Relaxed structures from a DFT study of these cases:
- bulk polar (Pca21) ZrO2; stress-free
- bulk bcc Mo; stress-free
- a shorted capacitor of polar (Pca21) ZrO2 (001) between Mo(110) electrodes; 8 cation planes thick, bcc Mo strained to fit the film, abrupt single-domain model

They can include metastable forms, forms that only their symmetry keeps from distorting, and reference structures, such as a clean host or a free molecule. Many lattices were held, and may come from another functional. Learned potentials proposed many of the starting structures, and made any amorphous part.

A periodic stack of film and electrode (55 Mo, 3 N, 96 O and 48 Zr atoms), relaxed in r2SCAN+rVV10 with its third lattice vector free:
202
Lattice="5.2694 0 0 0 15.1772 0 1.0165 3.8952 31.8392" pbc="T T T"
Zr 5.157 5.024 0.03
O 0.858 1.568 0.588
O 3.442 6.027 0.658
O 3.436 11.084 0.682
O 3.543 0.992 0.828
O 0.88 6.6 0.828
O 0.814 11.662 0.752
O 1.481 3.952 1.074
O 4.048 8.617 1.144
O 4.102 3.621 1.196
O 1.421 9.093 1.16
O 4.05 13.673 1.18
O 1.423 14.156 1.185
Zr 0.184 2.531 2.401
Zr 2.776 4.999 2.435
Zr 2.807 10.065 2.438
Zr 0.177 7.691 2.476
Zr 0.183 12.718 2.461
Zr 2.83 15.051 2.493
O 1.945 1.57 3.195
O 4.549 6.001 3.19
O 4.577 11.05 3.224
O 1.948 11.716 3.247
O 4.587 0.928 3.273
O 1.922 6.641 3.269
O 3.819 3.633 3.706
O 1.184 3.938 3.658
O 3.85 8.687 3.72
O 1.227 9.038 3.729
O 3.878 13.718 3.756
O 1.238 14.081 3.751
Zr 2.504 2.601 4.977
Zr 5.125 4.972 4.964
Zr 2.496 7.673 5.014
Zr 5.128 10.036 5.01
Zr 2.496 12.722 5.033
Zr 5.142 15.079 5.038
O 3.375 5.983 5.741
O 0.725 6.658 5.743
O 3.372 0.925 5.77
O 0.749 1.586 5.764
O 3.372 11.042 5.771
O 0.734 11.716 5.775
O 1.454 3.972 6.24
O 4.091 3.604 6.253
O 4.08 8.668 6.28
O 1.442 9.038 6.28
O 4.081 13.722 6.305
O 1.448 14.088 6.306
Zr 5.453 2.611 7.533
Zr 2.82 4.973 7.526
Zr 5.452 7.659 7.542
Zr 2.815 10.026 7.558
Zr 5.453 12.721 7.574
Zr 2.821 15.094 7.566
O 1.938 1.592 8.314
O 4.587 5.966 8.267
O 1.957 6.668 8.264
O 4.578 11.038 8.311
O 1.949 11.716 8.316
O 4.583 16.105 8.314
O 3.865 3.599 8.804
O 1.232 3.973 8.809
O 3.868 8.662 8.829
O 1.232 9.033 8.823
O 3.868 13.728 8.847
O 1.236 14.089 8.852
Zr 2.495 2.619 10.088
Zr 5.118 4.973 10.078
Zr 2.484 7.662 10.088
Zr 5.128 10.017 10.099
Zr 2.498 12.728 10.115
Zr 5.136 15.09 10.108
O 3.33 5.946 10.771
O 0.698 6.684 10.781
O 0.75 1.583 10.876
O 3.373 11.042 10.858
O 0.726 11.716 10.852
O 3.376 16.111 10.872
O 4.072 3.592 11.35
O 1.43 3.97 11.366
O 4.064 8.66 11.377
O 1.432 9.041 11.367
O 4.086 13.732 11.387
O 1.448 14.087 11.406
Zr 5.447 2.625 12.637
Zr 2.816 4.981 12.619
Zr 5.458 7.652 12.632
Zr 2.815 10.017 12.636
Zr 5.448 12.706 12.647
Zr 2.823 15.11 12.646
O 4.604 5.922 13.249
O 1.973 6.705 13.27
O 4.578 11.03 13.432
O 1.965 11.736 13.383
O 4.575 16.118 13.447
O 1.925 16.761 13.461
O 3.867 3.584 13.891
O 1.237 3.988 13.927
O 3.867 8.633 13.929
O 1.248 9.06 13.915
O 3.898 13.724 13.925
O 1.254 14.1 13.972
Zr 2.465 2.702 15.211
Zr 5.074 4.999 15.158
Zr 2.413 7.641 15.204
Zr 5.076 9.89 15.198
Zr 2.457 12.773 15.178
Zr 5.109 15.102 15.218
O 0.568 6.739 15.702
O 3.226 5.929 15.76
O 1.116 11.37 15.999
O 3.752 11.361 16.08
O 3.693 16.429 16.113
O 1.097 16.464 16.139
O 3.994 3.72 16.44
O 3.859 13.917 16.447
O 1.273 3.872 16.516
O 3.848 8.722 16.506
O 1.252 8.951 16.508
O 1.231 13.914 16.559
Zr 5.109 12.462 17.461
Zr 2.517 10.258 17.587
Zr 2.549 15.314 17.553
Zr 5.163 2.481 17.726
Zr 2.72 4.903 17.733
Zr 5.368 7.737 17.82
O 1.319 6.266 18.244
O 3.969 6.346 18.525
O 4.357 10.659 18.511
O 1.567 11.921 18.581
O 4.356 15.917 18.601
O 1.675 16.843 18.613
N 3.548 3.399 19.042
N 2.228 8.822 19.106
N 4.166 13.131 19.147
Mo 1.762 3.249 20.19
Mo 1.124 6.033 20.35
Mo 3.573 7.588 20.291
Mo 5.33 11.648 20.285
Mo 2.467 13.079 20.281
Mo 4.156 4.884 20.363
Mo 4.885 14.579 20.352
Mo 1.895 15.716 20.422
Mo 4.428 17.247 20.427
Mo 0.683 8.859 20.478
Mo 3.137 10.208 20.466
Mo 5.46 4.079 22.495
Mo 2.582 5.466 22.451
Mo 4.963 6.865 22.549
Mo 1.576 11.012 22.502
Mo 3.952 12.391 22.491
Mo 1.066 13.701 22.501
Mo 3.487 15.109 22.488
Mo 5.93 16.536 22.536
Mo 3.027 17.905 22.486
Mo 2.063 8.216 22.551
Mo 4.449 9.622 22.561
Mo 1.618 3.443 24.673
Mo 3.988 4.782 24.68
Mo 1.119 6.149 24.694
Mo 3.526 7.517 24.693
Mo 5.93 8.937 24.72
Mo 3.033 10.322 24.7
Mo 5.42 11.681 24.718
Mo 2.547 13.066 24.683
Mo 4.957 14.437 24.682
Mo 2.069 15.816 24.673
Mo 4.462 17.198 24.664
Mo 2.051 8.203 26.846
Mo 3.499 15.118 26.826
Mo 5.938 16.523 26.822
Mo 3.045 17.88 26.827
Mo 5.412 4.098 26.859
Mo 2.551 5.491 26.893
Mo 4.944 6.811 26.899
Mo 4.444 9.58 26.881
Mo 1.606 11.045 26.92
Mo 3.987 12.386 26.896
Mo 1.101 13.747 26.905
Mo 3.142 10.245 28.901
Mo 4.906 14.535 28.948
Mo 4.449 17.105 28.861
Mo 1.704 18.61 28.875
Mo 3.463 7.417 29.05
Mo 5.963 8.914 28.954
Mo 4.031 4.679 29.115
Mo 0.952 6.006 29.118
Mo 5.403 11.561 29.126
Mo 2.562 13.247 29.086
Mo 2.003 15.798 29.072
O 2.382 8.867 30.299
O 5.173 7.586 30.436
O 4.413 13.1 30.439
O 1.75 17.366 30.584
O 4.33 18.269 30.62
O 1.664 12.237 30.656
Zr 6.117 18.948 31.716
Zr 3.645 6.425 31.812
Zr 3.488 11.581 31.758
Zr 6.127 13.943 31.767
Zr 3.469 16.651 31.766

A periodic stack of film and electrode (55 Mo, 3 N, 96 O and 48 Zr atoms), relaxed in r2SCAN+rVV10 with its third lattice vector free:
202
Lattice="5.2694 0 0 0 15.1772 0 -2.5742 -5.7034 31.8761" pbc="T T T"
Zr 5.048 0.03 0.017
Zr 2.637 7.672 0.039
O 3.383 1.045 0.646
O 0.789 1.644 0.741
O 0.819 6.636 0.653
O 0.935 11.659 0.736
O 3.516 6.076 0.805
O 3.572 11.214 0.983
O 1.446 14.149 0.973
O 4.044 3.608 1.147
O 1.5 9.044 1.109
O 4.07 13.752 1.144
O 1.415 4.08 1.161
O 4.124 8.747 1.208
Zr 2.72 -0.078 2.413
Zr 0.185 7.611 2.434
Zr 0.133 12.63 2.403
Zr 0.154 2.613 2.484
Zr 2.818 4.968 2.51
Zr 2.79 10.029 2.533
O 4.523 0.922 3.15
O 1.894 1.582 3.235
O 4.585 5.967 3.247
O 1.947 6.658 3.196
O 4.538 11.066 3.339
O 1.876 11.674 3.268
O 1.138 14.061 3.621
O 3.85 3.586 3.736
O 1.223 3.975 3.737
O 3.833 8.649 3.745
O 1.183 9 3.714
O 3.761 13.751 3.688
Zr -0.185 -0.109 4.959
Zr 2.461 2.59 5.032
Zr -0.16 4.955 5.048
Zr 2.475 7.652 5.03
Zr 2.468 12.701 5
Zr -0.161 10.002 5.051
O 3.343 0.904 5.735
O 0.689 1.583 5.732
O 3.324 5.94 5.73
O 0.702 6.65 5.744
O 3.334 11.019 5.771
O 0.711 11.696 5.775
O 1.413 -1.086 6.228
O 4.039 3.577 6.29
O 1.407 3.955 6.293
O 4.042 8.63 6.295
O 1.416 9.016 6.285
O 4.056 13.708 6.254
Zr 2.785 -0.114 7.537
Zr 0.153 12.703 7.546
Zr 0.15 2.584 7.562
Zr 2.789 4.952 7.572
Zr 0.158 7.648 7.574
Zr 2.789 10.014 7.573
O 4.573 5.928 8.249
O 4.541 0.899 8.293
O 1.915 1.575 8.293
O 1.936 6.662 8.262
O 4.561 11.007 8.275
O 1.926 11.72 8.276
O 3.835 -1.473 8.818
O 1.206 -1.092 8.805
O 3.844 3.572 8.833
O 1.209 3.952 8.833
O 3.848 8.634 8.835
O 1.211 9.028 8.831
Zr -0.17 -0.114 10.086
Zr 2.467 2.594 10.11
Zr -0.177 4.954 10.107
Zr 2.448 7.657 10.11
Zr -0.186 10.009 10.109
Zr 2.454 12.701 10.096
O 3.291 5.917 10.755
O 0.657 6.684 10.764
O 3.298 10.992 10.785
O 0.657 11.743 10.775
O 3.359 0.91 10.869
O 0.706 1.568 10.86
O 4.041 -1.466 11.372
O 1.402 -1.088 11.373
O 4.038 3.569 11.377
O 1.399 3.959 11.368
O 4.009 8.631 11.376
O 1.375 9.041 11.374
Zr 2.787 -0.125 12.635
Zr 0.169 2.6 12.649
Zr 2.788 4.981 12.632
Zr 0.151 7.666 12.645
Zr 2.783 9.997 12.649
Zr 0.147 12.692 12.634
O -0.657 5.889 13.223
O 1.961 6.723 13.24
O -0.692 10.967 13.267
O 1.951 11.768 13.253
O 1.936 1.582 13.374
O -0.777 0.966 13.569
O 3.852 -1.474 13.922
O 1.219 -1.073 13.942
O 3.894 3.582 13.913
O 1.257 3.953 13.897
O 3.853 8.607 13.922
O 1.217 9.063 13.922
Zr -0.196 4.995 15.136
Zr 2.4 -2.543 15.166
Zr -0.184 -0.19 15.21
Zr 2.558 2.591 15.155
Zr 2.392 7.692 15.188
Zr -0.241 10.003 15.189
O 3.223 5.897 15.639
O 0.591 6.737 15.655
O 3.19 10.894 15.699
O 0.572 11.771 15.738
O 1.023 1.387 15.91
O 1.374 3.878 16.349
O 3.9 -1.485 16.44
O 3.774 1.138 16.414
O -1.264 3.662 16.527
O 3.905 8.584 16.502
O 1.217 9.092 16.504
O 1.33 -1.172 16.578
Zr 0.181 2.491 17.477
Zr 2.704 5.06 17.619
Zr 0.033 -2.448 17.747
Zr 2.748 -0.197 17.734
Zr 0.091 7.648 17.696
Zr 2.742 9.849 17.756
O 2.01 6.934 17.965
O -0.667 5.807 18.056
O -1.148 11.196 18.166
O 1.713 1.384 18.527
O 1.458 11.369 18.532
O 1.149 3.955 18.803
Mo 0.703 0.214 20.14
Mo -0.527 5.82 20.139
Mo 2.031 7.277 20.09
Mo 1.317 -2.443 20.233
Mo -1.565 -1.1 20.241
Mo 3.05 1.708 20.242
Mo 1.432 9.944 20.24
Mo -0.913 8.56 20.283
Mo -1.239 11.328 20.264
Mo 0.015 3.04 20.401
Mo 2.44 4.437 20.406
Mo 2.557 -3.16 22.363
Mo -0.289 -1.78 22.373
Mo 2.081 -0.366 22.36
Mo -0.793 0.968 22.39
Mo 1.577 2.334 22.422
Mo -1.318 3.742 22.438
Mo 1.058 5.157 22.405
Mo 3.46 6.506 22.388
Mo 0.619 7.862 22.358
Mo 2.994 9.247 22.373
Mo 0.155 10.648 22.366
Mo 1.121 -2.468 24.52
Mo -1.777 -1.086 24.535
Mo -0.813 8.558 24.532
Mo 1.593 9.925 24.545
Mo -1.269 -3.861 24.552
Mo 0.602 0.279 24.55
Mo 2.992 1.663 24.583
Mo 0.121 3.054 24.57
Mo 2.495 4.433 24.597
Mo -0.369 5.826 24.567
Mo 2.053 7.193 24.555
Mo 0.147 -4.577 26.694
Mo 2.56 -3.194 26.691
Mo -0.31 -1.795 26.694
Mo 2.03 -0.423 26.724
Mo 1.058 5.109 26.746
Mo 3.027 9.233 26.746
Mo -0.872 0.969 26.759
Mo 1.503 2.302 26.797
Mo -1.364 3.702 26.763
Mo -1.789 6.468 26.78
Mo 0.634 7.858 26.757
Mo -1.792 -1.171 28.701
Mo 1.027 -2.582 28.808
Mo -1.247 -3.769 28.867
Mo -0.033 2.924 28.915
Mo 2.321 4.318 28.926
Mo -0.357 5.668 28.944
Mo -0.639 8.544 28.928
Mo 1.676 9.928 28.866
Mo 0.614 0.09 29.011
Mo 2.048 7.12 28.976
Mo 2.647 1.491 29.063
O -1.803 -5.282 30.138
O -0.738 1.395 30.128
O -1.225 4.271 30.248
O -1.385 7.101 30.211
N 1.592 2.89 30.325
N 1.353 5.687 30.269
N 1.048 8.528 30.292
O -1.776 -2.238 30.531
O 0.807 -1.414 30.582
Zr 0.095 6.988 31.744
Zr -0.129 -2.965 31.781
Zr 2.536 -0.741 31.769
Zr 2.495 4.435 31.829
